Within r²SCAN, antimony substituted for silicon at the coincidence interface between silicon-terminated CoSi2(111) and ruthenium (0001) (minimum-energy site, one solute / 0.86 nm², 7:13 surface supercell match, θ = 5.2°, Ru strains 2% and 2%) (remark: an idealized interface, with no sites tried inside the Ru) is found to have a distance between the antimony solute and its closest cobalt neighbor of 2.43 angstrom, a distance between the antimony solute and its closest silicon neighbor of 2.71 angstrom, a Bader charge of the antimony solute of 0.30 e and a Voronoi volume VV of solute Sb of 15.7 Å³.
the gas-phase protolysis Al(CH3)3 + N2H4 → Al(NH2NH)(CH3)2 + CH4 was studied in CCSD(T)//ωB97X-D3(BJ) (remark: the same calculation in ωB97M-V missed its lab check on activation energies), where its enthalpic barrier at 298 K from infinitely separated reactants along the singlet reaction path equals 17.9 kJ/mol.
vacant O site in amorphous Ga2O3 (180-atom supercell, sample 6) was studied in HISS (remark: a learned potential made the glass; not checked against measurements; corrected for the glass's own relaxation), where its energy separation EC − ET for the +2/0 transition between the lowest-energy sites of the two charge states equals 0.33 eV.
Within r2SCAN ΔSCF on r2SCAN+rVV10 geometries, a Sn atom (in C6H18N3Sn; bonded to 3 N, and to Ru of the surface) of reacted Sn(NMe2)4 (split into C6H18N3Sn (on Ru) and C2H6N (on Ru)) on Ru(0001) (clean surface) (0.99 nm⁻² coverage) (remark: its lab check passed, but had no case like this; its calibration, in a metal, may not carry over; other products may be lower) is found to have a binding energy of the Sn 3d5/2 photoemission line (zero at the Fermi level, calibrated using one measured line) of 485.63 eV.
decomposition of adsorbed Rh(CH2CHCH2)3 to adsorbed Rh(CH2CHCH2)2 and adsorbed CH2CHCH2 on Rh(111) with 5.1 preadsorbed O atoms per nm² (1.57 nm² surface supercell) was studied in r2SCAN+rVV10//rev-vdW-DF2 (remark: the same calculation in rev-vdW-DF2 missed its lab check on clean surfaces' barriers; the clean surface was searched harder than the layer; only an estimate, as no saddle converged; the slab's lower magnetic state isn't used; the clean surface's value is doubtful), where its change in apparent activation energy relative to the clean surface, both measured from the gas phase equals 0.01 eV.
Within LDA, (Mg, Ti)-codoped w-GaN with Mg on 8.33% and Ti on 8.33% of cation sites ((0001) growth plane, +2% biaxial strain, one quasi-random Ga40Mg4Ti4N48 simulation cell, free of domain walls) (remark: not checked against measurements) is found to have an e33 of 1.41 C/m2, an e31 of -0.28 C/m2, an e15 of -0.18 C/m2 and an e31,f of -0.75 C/m2.
hafnium-doped wurtzite AlN (6.25% of the cation sites) with 2.08% compensating cation vacancies (0 GPa, Al44Hf3N48 quasirandom supercell, single configuration, one polar domain) was studied in HSE (remark: not checked against measurements), where its second-order elastic constant C11 equals 368 GPa, its second-order elastic constant C12 equals 139 GPa, its second-order elastic constant C13 equals 112 GPa, its second-order elastic constant C33 equals 323 GPa and its second-order elastic constant C44 equals 112 GPa.
the reaction N(CH3)2* → CH3NCH2* + H* on Ru/Si-terminated CsCl-type RuSi(110) was studied in rev-vdW-DF2 (remark: this method missed its lab check), where its transition-state energy relative to the adsorbed reactant equals 0.70 eV.
Within PBE0-D3(BJ), the gas-phase reaction ScF2 → ScF + F is found to have a Sc-F bond distance to the departing ligand in the reactant complex of 1.822 angstrom, a total Wiberg-Mayer bond order to the dissociating ligand of 0.84, a relaxed force constant of the dissociating bond of 365 N/m, a sum of Bader atomic charges over the leaving ligand in the reactant of -0.74 e and an electronic dissociation energy to unrelaxed fragments of 628 kJ/mol.
Within PBEsol ΔSCF on r2SCAN+rVV10 geometries, a C atom (bonded to 3 C and Ru) of intact adsorbed Ru(EtCp)2 on W(110) (clean surface) (0.88 nm⁻² coverage) (remark: its lab check passed, but had no case like this; partly dissociated, with a bond stretched by over 18%) is found to have a binding energy of the C 1s photoemission line (zero at the Fermi level, calibrated using one measured line) of 284.80 eV.
Within r2SCAN+rVV10, one CH4 molecule in densified a-SiO2 (at the bottleneck of one simulation cell, within a ring of 9 Si and 9 O, centered 2.17 Å from the nearest atom of the unperturbed glass, shortest contact H···O 2.05 Å) (remark: the glass is a bond-switching model) is found to have a length of the jump through the saddle point of 5.6 angstrom, a maximum net displacement of a glass atom in the jump over the barrier of 0.8 angstrom, a hopping barrier for that one jump from its shallower minimum, using coarser settings of 0.71 eV and a migration energy Em for that individual jump from its deeper side, computed with coarser settings of 2.06 eV.
Within rev-vdW-DF2, CH-for-Te substitution in a suspended 2H-MoTe2 monolayer (remark: a carrier spreads over the cell; a lower bound, as the guest's own compounds aren't counted; not checked against measurements) is found to have an E_form (neutral), Mo-rich, C from graphite and H from H2(g) of 1.53 eV and an E_form (neutral), Te-rich, C from graphite and H from H2(g) of 1.79 eV.
Within ωB97M-V//ωB97X-D3(BJ), gaseous GeF3 (name: trifluorogermyl radical) is found to have a Ge 4s character of the vertically ionized orbital of 38 %, a F 2p character of the vertically ionized orbital of 35 %, a Ge 4p character of the vertically ionized orbital of 22 %, a portion of the vertically ionised orbital falling outside the shells occupied in the free atoms of 5 % and a root-mean-square (RMS) radius of the orbital from which the electron is removed in vertical ionization of 1.5 angstrom.
the elementary step Sc(CH3)Br2* → ScBr2* + CH3* on Al3Sc(111) with mixed Al/Sc termination was studied in harmonic transition-state theory on rev-vdW-DF2 (remark: this method missed its lab check on barriers), where its 200 °C forward rate constant, log10(k/s⁻¹) equals 6.8, its 300 °C forward rate constant, log10(k/s⁻¹) equals 7.9, its 400 °C forward rate constant, log10(k/s⁻¹) equals 8.6 and its log10 kb (s⁻¹ per site, unit coverages) at 300 °C equals 9.4.
A Zn atom (bonded to 5 O; 2.47 Å from the defect) at an O vacancy holding two H (charge 0; as two H on metals; the missing O was bonded to 2 In and 1 Ga; nearest metals In at 1.8 Å, Ga at 2.1 Å, In at 2.4 Å, Ga at 3.1 Å and Zn at 3.4 Å) in a-In–Ga–Zn–O with cation ratio In:Ga:Zn = 3:1:2 was studied in LAK on r2SCAN geometries (remark: such values missed their lab check; a learned potential made the glass; includes a lasting rearrangement of the glass), where its ⁶⁷Zn NMR quadrupolar coupling parameter C_Q equals -30.1 MHz.
Within HSE, N on O's site in amorphous In2O3 (at an O site originally bonded to In at 2.12 Å, In at 2.13 Å, In at 2.26 Å, In at 2.36 Å, Fermi level at the conduction band minimum, against ½N2 and ½O2) (remark: a learned potential made the glass; not checked against measurements, and a related check on crystals missed; a single hole may be bound too weakly; one site in one model) is found to have an E_f (q = 0) of 4.88 eV.
gaseous RuI2(CO)3⁻ (doublet, anion of: tricarbonyldiiodoruthenium) was studied in ωB97X-D3(BJ), where its Hirshfeld spin population per carbonyl ligand (minimum value) equals 0.08 and its highest Hirshfeld spin density on any one CO ligand equals 0.10.
F_i in tetragonal PbTiO3 was studied in HSE (remark: the guest may have taken a host atom's site), where its nearest-neighbour F–Ti distance, charge state +1 equals 1.87 angstrom.
An O atom (bonded to 1 In and 3 Zn; 3.54 Å from the defect) at an O vacancy holding one H (charge +1; as H on metal; the missing O was bonded to 2 In and 2 Zn; nearest metals In at 2.2 Å, Zn at 2.3 Å, Zn at 3.2 Å, In at 3.3 Å and Ga at 3.5 Å) in amorphous InGaZnO4 of low density (5.24 g/cm³) was studied in r²SCAN (remark: not checked against measurements; a learned potential made the glass; includes a lasting rearrangement of the glass; without the cell's charged background, about 0.2 eV higher per unit of positive charge; with the core hole its sign may differ), where its O 1s binding energy shift in the initial-state approximation, relative to the O mean in the pristine film equals 0.27 eV and its O 1s binding energy shift in the initial-state approximation, relative to the same atom without the defect equals 0.31 eV.
Within HSE06+rVV10 on r2SCAN+rVV10 geometries, one tungsten atom on free-standing graphene with a double vacancy whose 4 edge atoms are replaced by nitrogen (remark: the same calculation in r2SCAN+rVV10 missed its lab check) is found to have a −ΔE_ads at the most stable site, relative to the free atom of 7.58 eV, a saddle-point energy for passing through, measured from the free-atom limit of -7.29 eV, a relative energy of the deepest site (zero: adatom on pristine sheet) of -7.02 eV and an energy change from an adatom on the pristine sheet to the transition state for crossing the sheet of -6.74 eV.
Within rev-vdW-DF2, substitutional Ti at a site 2.3 Å below the Pt(111) surface is found to have a vertical position of Ti above the clean surface's outermost atoms of -2.20 angstrom, a displacement Δr of Ti from its nominal lattice site of 0.10 angstrom, a d_min(Ti–Pt) of 2.69 angstrom, an atoms-in-molecules (AIM) charge of titanium of 1.58 e and a maximum atomic displacement d_max in the host of 0.09 angstrom.
Within rev-vdW-DF2, the reaction Ir(acac)(CO)2* → Ir(CH3C(O)CHC(CH2)O)(CO)2* + H* on Al/Ir-terminated IrAl(110) (acac: acetylacetonate) (remark: this method missed its lab check) is found to have a transition-state energy relative to the adsorbed reactant of 0.75 eV and a TS energy vs. gas-phase reactant of -1.97 eV.
An In atom (bonded to 6 O; to 5 O without the defect; 2.82 Å from the defect) at interstitial H (charge -1; as a hydroxyl; nearest metals In at 2.5 Å, In at 2.5 Å, In at 2.8 Å, In at 3.0 Å and In at 3.1 Å) in amorphous indium gallium oxide with an atomic In:Ga ratio of 3:1 was studied in r²SCAN (remark: not checked against measurements; a learned potential made the glass; it may ionize in a larger cell; metals trap two of the electrons, and in HSE06 such forms are almost never as stable as charge +1; includes a lasting rearrangement of the glass; without the cell's charged background, about 0.2 eV higher per unit of positive charge; with the core hole its sign may differ), where its In 1s binding energy shift in the initial-state approximation, relative to the In mean in the pristine film equals 0.01 eV and its In 1s binding energy shift in the initial-state approximation, relative to the same atom without the defect equals 0.07 eV.
Fe_i in monoclinic ZrO2 [#14] was studied in r²SCAN, where its QTAIM charge of the Fe atom with the defect in the +4 charge state equals 1.77 e, its QTAIM charge of the Fe atom with the defect in the +3 charge state equals 1.51 e, its QTAIM charge of the Fe atom with the defect in the 0 charge state equals 0.68 e, its QTAIM charge of the Fe atom with the defect in the -1 charge state equals 0.35 e and its QTAIM charge of the Fe atom with the defect in the -2 charge state equals 0.05 e.